DFT results

* Ni(CH3C(O)CC(CH3)O)(acac) adsorbed on Al/Ni-terminated NiAl(110), acac: acetylacetonate: rev-vdW-DF2 shortest adsorbate-surface Ni-Ni bond length 2.38 Å, shortest adsorbate-to-substrate Ni–Al bond distance 2.40 Å, shortest adsorbate-to-substrate O–Al bond distance 1.85 Å, shortest adsorbate-to-substrate C–Ni bond distance 1.99 Å, longest C-C bond length in the adsorbate 1.51 Å, longest Ni-O bond length in the adsorbate 2.15 Å
* NiH(tmeda)Cl adsorbed on Ni(111), tmeda: tetramethylethylenediamine: rev-vdW-DF2 (remark: some starts fell apart, so it may be short-lived) shortest adsorbate-surface Ni-Ni bond length 2.38 Å, shortest adsorbate-to-substrate Cl–Ni bond distance 2.32 Å, shortest adsorbate-to-substrate H–Ni bond distance 1.76 Å, longest Ni-N bond length in the adsorbate 2.12 Å, longest C-N bond length in the adsorbate 1.49 Å, C–C bond distance in the adsorbate 1.51 Å